When the (010) surface of ScRh4Si2 [Pnma] is calculated with DFT (r2SCAN), the surface energy is 2.03 J/m².

When the (111) face of TlS [No. 225] is calculated with DFT (r2SCAN), the surface energy is 0.15 J/m².

When the (011) surface of Zr3P [Pnma] is calculated with DFT (r2SCAN), the surface energy is 1.89 J/m².

We ran DFT (r2SCAN) on the (112) face of Ir₆TaEr [No. 123] and found that its surface energy is 2.48 J/m².